Computed values

r²SCAN+rVV10 predicts that bcc W(110) on orthorhombic MoO3(100) (remark: this method failed a lab check: work of separation) has a work of separation of 2.55 J/m². r²SCAN+rVV10 gives tetragonal ZrO2(100) on monoclinic ZrSe3(001), fit 2 a work of separation of 0.561 J/m², a shortest distance across of 3.00 Å and an interface dipole of 0.738 eV. r²SCAN+rVV10 predicts that P63/mmc WSe2(0001) on I4/mmm CaO2(001) has a work of separation of 0.370 J/m², a shortest distance across of 2.92 Å and an interface dipole of 0.186 eV. r²SCAN+rVV10 gives trigonal TiSe2(0001) on pyrochlore Bi2Ru2O7(111), fit 2 a work of separation of 0.597 J/m², a shortest distance across of 2.83 Å and a contact potential of 1.74 eV. r²SCAN+rVV10 predicts that hexagonal MoC(10-10) on cubic In2O3(110) (remark: this method failed a lab check: work of separation) has a work of separation of 1.94 J/m². r²SCAN+rVV10 gives cubic TaN(100) on tetragonal K2UO4(001) (remark: this method failed a lab check: work of separation) a work of separation of 1.05 J/m². r²SCAN+rVV10 gives orthorhombic La2TiO5(100) on tetragonal CuGaSe2(110), fit 2 a work of separation of 1.35 J/m², a shortest distance across of 1.83 Å and an interface dipole of -1.61 eV. r²SCAN+rVV10 predicts that orthorhombic CaTiO3(001) on cubic ZnSe(110) has a work of separation of 1.08 J/m², a shortest distance across of 2.01 Å and an interface dipole of -1.71 eV. r²SCAN+rVV10 predicts that anti-CdI2-type Ta2C(01−12) covered by Cu(001) has a work of separation of 3.54 J/m², a work of adhesion (at most twice the metal's surface energy) of 3.54 J/m², a contact angle of 41.2 degrees and a spacing of 1.73 Å. r²SCAN+rVV10 predicts that palmierite-type Ba3P2O8(0001) on tetragonal AlInP2(100) [zincblende (110)] has a work of separation of 0.243 J/m², a shortest distance across of 3.38 Å and an interface dipole of -0.720 eV. r²SCAN+rVV10 gives cubic BaSe(100) on wurtz-kesterite Ag2ZnSiS4(010) a work of separation of 0.578 J/m², a shortest distance across of 2.45 Å and an interface dipole of -1.34 eV. r²SCAN+rVV10 predicts that P63/mmc Hf(0001) on R-3c Al2O3(0001) (remark: this method failed a lab check: work of separation) has a work of separation of 1.73 J/m².